Calculated properties

Within PBEsol+DMFT, Cr4TiSe8 in P-3m1 is found to have a calculated energy band gap of 0.00 eV. Within r2SCAN meta-GGA, CdHg3Zn3Te7 in R3m is found to have a calculated energy band gap of 0.32 eV. TlZnCdBO3Cl2 in R3 (under an applied pressure of 0.5 GPa) was studied in TM, where its calculated energy band gap equals 3.08 eV. CrPd3 in I4/mmm (at 10 GPa) was studied in GGA-PBEsol, where its calculated energy band gap equals 0.00 eV. Within HSE06 hybrid DFT, Li7TaO6 in R3 is found to have a calculated energy band gap of 6.13 eV. Within HSE06 hybrid DFT, Cd4SSe2Te in P-4m2 (+1% uniaxial strain along [001], other dimensions held) is found to have a calculated energy band gap of 1.31 eV. Ta2Ni in I4/mmm was studied in GGA-PBEsol, where its calculated energy band gap equals 0.00 eV. Measurements on Ta2Ni (C16, I4/mcm) find a band gap of 0 eV (a metal, no gap). Sc5Ge3 in P63/mcm (-3% equibiaxial strain in (0001)) was studied in HSE06 hybrid DFT, where its calculated energy band gap equals 0.00 eV. Within r2SCAN meta-GGA, MnFeCo4Ga2 in P4/mmm is found to have a calculated energy band gap of 0.00 eV. C11H7N in P21 (+2.25% equibiaxial strain in (001)) was studied in DFT-LDA, where its calculated energy band gap equals 2.57 eV. Ba2SrI6 in P-62m (+1.6% uniaxial strain parallel to [11-20]) was studied in HSE06 hybrid DFT, where its calculated energy band gap equals 3.78 eV. Within r²SCAN+rVV10, YInSTe in R-3m is found to have a calculated energy band gap of 0.00 eV.